Simulation summary

excess La atom in non-crystalline Y2Si2O7, q = +1, EF = Eg/2 above the VBM, average of the lowest-energy sites of all cells; r2SCAN+rVV10 on r2SCAN geometries (remark: not checked against measurements; a learned potential made the glass); heat of solution relative to bulk La: -2.87 eV; insertion energy relative to an isolated La atom: -7.08 eV
bare Ir(111), ordered monolayer of the carboxylic acid C12H25NO2 (R-COOH → RCOO* + ½ H2, R = 11-aminoundecyl), 3.93 molecules per nm², 1 per cell; optB88-vdW on rev-vdW-DF2 geometries (remark: this kind of calculation missed its lab check; such changes were mostly too negative; noisy by about 0.05 eV); work function shift ΔΦ on coating: -2.80 eV